Calculated properties

Compound	Space group	Case	Method	E_surf [J m-2]
triclinic Ge2K5Se5	P-1	(001) face	r2SCAN+rVV10	0.28